First-principles data

At the rev-vdW-DF2 level, HgBr [I4/mmm] (-1.6% uniaxial strain along [100]) shows an electron effective mass m* of 0.32 m₀.